VMnNiGa (P-43m) was studied in DFT (PBE), where its a equals 5.781 angstrom.

Mg3Cu3P4 (#215) was studied in DFT (PBE), where its ΔE_f equals -0.21 eV per atom.

rhombohedral Ni3Se2 (R32) (-0.5% biaxial strain in the (0001) plane) was studied in CHGNet 0.3.0 (machine-learned potential) (remark: without LO-TO splitting), where its highest Γ-point phonon frequency equals 199 cm^-1.

Pb3CGe2 (Cm) was studied in SCAN, where its N(E) within ~0.4 eV of E_F equals 0.256 states/eV per atom.

ordered Sc0.5Ga0.5N (#166) was studied in DFT (PBEsol), where its computed band gap E_g equals 0.75 eV.

Within optB88-vdW, ordered In0.5Ga0.5Se0.5Te0.5 (#8) (remark: doubtful: it includes the strain energy of another functional's geometry) is found to have a ΔE_f of -0.32 eV per atom.

gamma titanium aluminide (in the TiGa lattice) was studied in DFT (PBEsol), where its Θ_D (elastic) equals 576.5 K.

Na2CuF4 (P21/c) (+2% uniaxial strain along [010]) was studied in SevenNet-l3i5 (machine-learned potential), where its E_strain equals 0.661 meV/atom and its axial stress under uniaxial loading (tensile positive) equals 0.839 GPa.

Sr3Zr2SnO9 (#123) was studied in rigid-ion Morse (force field), where its incompressibility equals 173 GPa.

ScGaO3 (C2/m) was studied in DFT (PBE), where its volume per atom equals 11.3 A^3/atom.

HfMn3Fe3SiGe5 (#3) (+1.6% isotropic strain within the (100) plane) was studied in AM05, where its N(E) within ~0.4 eV of E_F equals 0.714 states/eV per atom, its electron spin polarization in an energy window around E_F equals -22.38 % and its largest on-site spin moment equals 1.817 μ_B.

Within DFT (PBE), Cs3KAg2Bi2 (Pm) (remark: doubtful) is found to have a hole effective mass (harmonic mean over directions) of 2.734 m0.

trigonal barium disilicide (#164) was studied in revPBE, where its lowest zone-centre optic mode frequency (negative when imaginary) equals 130.3 cm^-1.

Cu2GaN2I (#119) was studied in SevenNet-l3i5 (machine-learned potential), where its lowest zone-centre optic mode frequency (negative when imaginary) equals 73.90 cm^-1.

In2Al2As3Bi (Pm) was studied in DFT (r2SCAN) (remark: doubtful), where its hole effective mass (harmonic mean over directions) equals 0.076 m0.

4H-SiC (P63mc) (+2% biaxial strain in the (11-20) plane) was studied in DFT-LDA, where its hole effective mass (harmonic mean over directions) equals 0.671 m0, its E_strain equals 13.85 meV/atom and its direction-averaged in-plane stress σ_ip (positive for tension) equals 10.52 GPa. When unstrained SiC (4H, P63mc) is measured, the hole mass is 1 m_e (density-of-states).